{"compound": "alpha-alumina", "space_group": "R-3c", "system": "interstitial Ta atom (Ta_i), charge -1, spin 1, about C1 symmetry, nucleus: O with 4 Al at 1.82 to 2.14 Å, 3.23 Å from the atom with the most spin", "method": "DD-PBE0 on HSE06 geometries", "remark": "this charge is never the stable one; the ground state is unsure", "isotropic hyperfine parameter a for ¹⁷O [MHz]": -21.9, "anisotropic ¹⁷O hyperfine coupling constant b (A∥ = a + 2b) [MHz]": -2.34, "oxygen-17 quadrupole coupling constant (QCC) [MHz]": 2.45, "N↑ − N↓ in the atom's Voronoi cell [electrons]": 0.051}
{"compound": "c-boron nitride", "system": "defect pair of Si on the B site and O on the N site (SiB–ON), charge +1, spin 1/2, about Cs symmetry, nucleus: O with 2 B at 1.51 Å and 1 Si at 1.66 Å, part of the defect, 2.09 Å from the atom with the most spin", "method": "HSE", "remark": "this charge is never the stable one", "isotropic hyperfine parameter a for ¹⁷O [MHz]": -262, "anisotropic ¹⁷O hyperfine coupling constant b (A∥ = a + 2b) [MHz]": -17.0, "oxygen-17 quadrupole coupling constant (QCC) [MHz]": 6.11, "EFG asymmetry parameter η": 0.49, "N↑ − N↓ in the atom's Voronoi cell [electrons]": 0.122, "spin-up minus spin-down s occupation in the atom's PAW sphere [electrons]": 0.026}
{"compound": "gas-phase protolysis MnCp2 + HBr → MnCpBr + CpH", "method": "ωB97X-D3(BJ)", "remark": "a ground state's spin is unsure", "activation entropy at 298 K and 1 bar (from separated reactants, sextet path) [J/(mol K)]": -142.1, "zero-point contribution to the activation enthalpy (from separated reactants, sextet path) [kJ/mol]": 2.4}
{"compound": "titanium aluminide (TiAl)", "space_group": "P4/mmm", "system": "unsupported Ø 1.28 nm nanowire with [100] axial orientation, made, indices of the four-atom cell, 32 atoms per repeat (Al16Ti16), 300 K, axial current", "method": "RPBE on rescaled r2SCAN geometries", "remark": "not checked against measurements", "ballistic conductance [G₀]": 4.37, "specific ballistic conductance Gb/A [×10¹⁵ S/m²]": 0.256, "bulk-normalized ballistic conductance per area": 0.301, "fraction of bulk conductivity at the same constant scattering time": 0.101, "relative contribution of the majority spin channel to the total ballistic conductance [%]": 51}
{"compound": "the gas-phase oxidative addition Pt(CH3)2(CO)2 + Si2H6 → Pt(SiH3)2(CH3)2(CO)2", "method": "r2SCAN-D4//ωB97X-D3(BJ)", "remark": "the same calculation in ωB97M-V missed its lab check on activation energies", "H(TS) − H(separated reactants) at 298 K on the singlet (S = 0) surface [kJ/mol]": 82.6}
{"compound": "sinoite (disilicon dinitride oxide)", "system": "defect pair of antisite N on the O sublattice and F on the O site (NO–FO), ground-state configuration in each charge state", "method": "r²SCAN", "remark": "not checked against measurements", "P_min (q = 0), lowest principal value of the elastic dipole tensor Pij (P > 0 for expansion) [eV]": 1.3, "middle principal value of the elastic dipole tensor Pij at q = 0 (positive = expands the crystal) [eV]": 3.1, "largest eigenvalue of the defect force-dipole tensor at charge 0 (positive when the defect expands the lattice) [eV]": 5.2}
{"compound": "amorphous InGaO_x (In/Ga = 1/2)", "system": "In atom (bonded to 5 O; 3.99 Å from the defect) at an O vacancy (charge +2; the missing O was bonded to 2 Ga; nearest metals Ga at 1.9 Å, Ga at 2.7 Å, Ga at 2.8 Å, In at 2.8 Å and Ga at 3.1 Å)", "method": "LAK on r2SCAN geometries", "remark": "such values missed their lab check, which had only other elements; a learned potential made the glass", "¹¹⁵In quadrupolar coupling constant C_Q [MHz]": -233}
{"compound": "Si(111), with one Cl on each top Si atom", "system": "C atom (in C4H10AlO; bonded to H, O and 2 C) of reacted AlMe2(OiPr) (split into C4H10AlClO (with Cl from the slab, with no bond to the surface) and CH3 (on Si)), coverage 0.87 per nm²", "method": "r2SCAN on r2SCAN+rVV10 geometries", "remark": "other products may be lower", "ground-state q_Bader(C) [e]": 0.56, "q_Bader(C) with the core hole (hole charge included) [e]": -0.54, "number of electrons gained by the adsorbate on core-hole formation from Bader analysis, which overestimates the charge transfer": 0.12}
{"compound": "pristine copper (111) substrate", "system": "C atom (bonded to 3 H and C; one of 3 alike) of intact adsorbed tBuNHNH2, surface coverage 1.14 nm⁻²", "method": "RPBE ΔSCF on r2SCAN+rVV10 geometries", "remark": "not checked against measurements; the hole is probably overscreened in this small cell", "core-level C 1s binding-energy shift (relative to C bonded to 3 H and C in gaseous tBuNHNH2, a mean over 3 such atoms, after adding the adsorbate-free surface's work function) [eV]": -0.05}
{"compound": "monoclinic hafnium oxide", "space_group": "P21/c", "system": "defect pair of W on the Hf site and Sn on the Hf site (WHf–SnHf), charge 0, spin 1, about C1 symmetry, nucleus: Hf with 7 O at 2.05 to 2.25 Å, 3.42 Å from the atom with the most spin", "method": "DD-PBE0 on HSE06 geometries", "N↑ − N↓ in the atom's Voronoi cell [electrons]": 0.005}
{"compound": "dissociation of adsorbed BH3 into adsorbed BH2 and H on Mo(110) with 2.3 preadsorbed Cp ligands per nm²", "system": "lateral cell area: 1.75 nm²", "method": "rev-vdW-DF2", "remark": "the barrier may be too high, as the path starts above the reactants' lowest state", "length of the breaking B-H bond in the transition state [angstrom]": 1.85, "magnitude of the imaginary frequency at the transition state in the rigid-slab approximation [cm-1]": 613, "net charge on the adsorbate at the saddle point (Bader partitioning) [e]": -0.94, "E_ZPE(TS) − E_ZPE(IS) [eV]": -0.09}
{"compound": "Ti(CH3CH(CH2)O)(CH3CH(CH3)O)3 adsorbed on Si/Ti-terminated Ti5Si3(0001)", "method": "rev-vdW-DF2", "remark": "the program warned about an electronic state", "longest titanium-oxygen bond length in the adsorbate [angstrom]": 2.15, "longest carbon-oxygen bond length in the adsorbate [angstrom]": 1.45}
{"compound": "ferroelectric Pca2_1 Hf0.5Zr0.5O2(111) film sandwiched between Ru(0001) electrodes under short-circuit conditions", "system": "6 cation planes thick, ordered alloy, hcp Ru strained to fit the film, abrupt single-domain model, polarization counted from cubic fluorite, with Zr in place of all the outermost cations at its top interface, polarized toward the top interface", "method": "TASK on r2SCAN+rVV10 geometries", "remark": "not checked against measurements", "out-of-plane electric field E_film (negative if opposed to the polarization P) [MV/cm]": 1.9}
{"compound": "gallium nitride (GaN)", "system": "defect pair of Mn on the Ga site and Li on the Ga site (MnGa–LiGa), charge 0, spin 1, about Cs symmetry, nucleus: Li with 4 N at 1.98 to 2.27 Å, part of the defect, 3.24 Å from the atom with the most spin", "method": "r2SCAN on HSE06 geometries", "isotropic HFCC of ⁷Li [MHz]": 0.46, "lithium-7 axial hyperfine parameter (A∥ − a_iso)/2 [MHz]": 0.88, "CQ(⁷Li) [MHz]": -0.27, "N↑ − N↓ in the atom's Voronoi cell [electrons]": 0.003}
{"compound": "tungsten disilicide (WSi2)", "space_group": "I4/mmm", "system": "Rh diffusion by exchange with a vacancy, W sublattice, paired with V_W, rich limits at the elemental references or the onset of spontaneous vacancy formation, other compounds not considered", "method": "r²SCAN", "remark": "this method missed its lab check; may not be converged with the cell's size; an upper bound; diffusion in real samples may be far faster", "activation energy for diffusion including vacancy formation in the tungsten-rich limit [eV]": 9.85, "activation energy for diffusion including vacancy formation in the silicon-rich limit [eV]": 8.91}
{"compound": "single Ca adatom on a free-standing pristine 1T-SnS2 monolayer", "method": "rev-vdW-DF2 on r2SCAN+rVV10 geometries", "remark": "the same calculation in r2SCAN+rVV10 missed its lab check; a lower state that displaces an atom of the sheet isn't counted", "Eb at the lowest-energy site, relative to the free atom (positive = bound) [eV]": 3.90}
{"compound": "cubic Y2O3", "space_group": "Ia-3", "system": "F on O's site next to Ge on Y's site, charge -1, spin 1/2, on the Y site with 6 O at a mean 2.28 Å, about C1 symmetry, nucleus: O with 1 Ge at 1.89 Å and 3 Y at 2.25 to 2.40 Å, 1.89 Å from the atom with the most spin", "method": "r2SCAN on HSE06 geometries", "oxygen-17 quadrupole coupling constant (QCC) [MHz]": -2.86, "N↑ − N↓ in the atom's Voronoi cell [electrons]": 0.052}
{"compound": "amorphous InGaO_x (In/Ga = 3/1)", "system": "In atom (bonded to 5 O at 2.06 to 2.25 Å), melt-quench model no. 6, without defects", "method": "r²SCAN", "remark": "such values missed their lab check, which had only other elements; a learned potential made the glass", "¹¹⁵In quadrupolar coupling constant C_Q [MHz]": 228, "EFG asymmetry parameter η": 0.55}
{"compound": "indium arsenide (InAs)", "system": "Cr on the In site (CrIn), defect conc. 1E20/cm3, q = +1, 2 unpaired e⁻, excl. free-carrier scattering", "method": "PBEsol (partly with r2SCAN force constants) + T-matrix and Boltzmann transport", "remark": "the same calculation in r2SCAN missed its lab check on dopants that give free carriers; the defect's scattering is probably a little low; leaves out scattering by the defect's spin or reorientation; the host's gap nearly or wholly closes in this functional; sensitive to a small gap between the defect's levels", "suppression of the phonon thermal conductivity at 300 K [%]": 33, "Δ(1/κ) at 300 K [m K/kW]": 23}
{"compound": "ordered AlSb0.125As0.875", "space_group": "F-43m", "system": "Be on the Al site (BeAl), ordered alloy, 16e site, 3 As + 1 Sb neighbours at a mean 2.49 Å, pure elements as reservoirs", "method": "r2SCAN with HSE06 band edges", "remark": "not checked against measurements", "formation energy ΔEf with the Fermi level at the center of the bandgap [eV]": 0.89, "favored charge state for the Fermi level at the gap center [e]": -1}
{"compound": "breaking of the gallium-nitrogen (Ga-N) bond of the GaN model cluster Ga(OH)2(H2O)-NHGa(OH)2(H2O) by ethanedioic acid in water", "system": "plus 3 explicit H2O, etchant conc. 1 M, route beginning with attachment of the incoming group to the metal", "method": "LC-ωPBE-D3(BJ)/SMD//B3LYP-D4", "remark": "this method missed its lab check; includes the metal's uptake of water; the metal may hold too few waters; forms with a further bridge, which can be much lower, were left out", "G(reactant complex) − G(separated reactants) at 25 °C [kJ/mol]": -24.2, "free energy of TS1 (Ga–O formation with H transfer) relative to the isolated reactants at 25 °C [kJ/mol]": -5.8, "free-energy difference at 25 °C (first intermediate, with the bond intact and a non-water entering group attached to the metal, minus separated reactants) [kJ/mol]": -27.6, "G(TS2) − ΣG(isolated reactants) for the Ga–O bond-forming step at 25 °C [kJ/mol]": -27.3, "free energy of intermediate 2, with the bond unbroken and a new non-aqua ligand on the metal centre, relative to the isolated reactants at 25 °C [kJ/mol]": -74.5}
{"compound": "ZrO2 (polar orthorhombic Pca2₁) doped with In on 6.25% of the cation sublattice and charge-balanced by vacancies on 1.56% of O sites", "system": "+2% biaxially strained (111) film, disorder represented by a single Zr30In2O63 SQS, concerted polarization flip, polar and spacer layers exchanging roles", "method": "r2SCAN+rVV10", "V‡ per cation site [Å³]": 34.64, "calculated bandgap (at the transition state) [eV]": 4.03}
{"compound": "silicon carbide (SiC)", "space_group": "P63mc", "system": "Sn replacing Si at the C-core Frank partial of vacancy type, 4H polytype, b = 1/4[0001], ξ along ⟨11-20⟩, faulted (0001) plane, lowest-energy core among those searched, 12.3 Å line length per defect", "method": "HSE06 on r2SCAN geometries", "remark": "the same calculation in r2SCAN missed its lab check in Si", "dislocation binding energy for a Fermi level 0.74 eV above the valence band maximum, positive if attractive [eV]": 1.97, "dislocation binding energy for a Fermi level 2.27 eV above the valence band maximum, positive if attractive [eV]": 1.41}
{"compound": "interstitial O atom in the vicinity of the a-HfO2/a-InGaZnO4 interface", "system": "6.9 Å into amorphous InGaZnO4 from interface 2, bonded to 1 In + 1 O + 1 Zn at charge 0 and to 1 Ga + 3 Zn at charge -2", "method": "HSE", "remark": "one site in one model; a metastable level; the glass itself may hold the carrier; includes a wider rearrangement of the stack; the defect moves or rebonds away from this site; not converged with the cell's size; its depth differs with its charge; this method missed its lab check", "Fermi level above the amorphous InGaZnO4 VBM at which charge states -1 and -2 have equal formation energy [eV]": 0.93, "trap depth below the conduction band of amorphous InGaZnO4, -1/-2 transition [eV]": 1.69, "Fermi level above the amorphous HfO2 VBM at which charge states -1 and -2 have equal formation energy [eV]": 0.37, "trap depth below the conduction band of amorphous HfO2, -1/-2 transition [eV]": 5.19}